Ti2BC in P21/m, monoclinic, (1 0 0) surface plane, 13.1 Å slab by DFT (LDA) => E_vac − EF 3.50 eV
InTe, Sn substituting for In in a sheet, 1 in 18 by DFT (LDA) => E_vac − EF 4.26 eV
LaRu2P2 in I4/mmm, (101) surface, 11.4 Å film by DFT-PBE => E_vac − EF 4.59 eV
Bi2Te3-type In2Te3 in R-3m, rhombohedral, ultrathin sheet, number of layers: 2 by PBE+D3(BJ) => E_vac − EF 5.18 eV
MnFeSSe in Pmm2, orthorhombic, ultrathin sheet, 1 layer thick by HSEsol (remark: doubtful: this k-mesh is coarse for a metal) => E_vac − EF 5.30 eV
rutile VO2, (0 0 1) surface plane, 5.6 Å slab by DFT (LDA) => E_vac − EF 4.79 eV [expt.: VO2 (P21/c): work function = 4.81 eV]
Ir2P, (111) film, about 10 Å thick, with Rh for the outermost Ir by DFT-PBE => E_vac − EF 4.51 eV
δ-WN in P-6m2, (11-20) surface, 8.6 Å film by DFT-r2SCAN => E_vac − EF 4.53 eV [expt.: WN (phase not stated): work function = 5 eV]